Simulation summary

Compound & Space group & System & Method & Remark & e²qQ/h (⁹¹Zr) [MHz] & N↑ − N↓ in the atom's Voronoi cell [electrons] \\
\hline
α-quartz SiO2 & P3221 & Ge on Si's site next to Zr on Si's site, charge -1, spin 1/2, about C1 symmetry, nucleus: Zr with 5 O at 1.92 to 2.57 Å, part of the defect, 3.15 Å from the atom with the most spin & r²SCAN on HSE06 geometries & a lower, rearranged state exists & 70.5 & 0.003 \\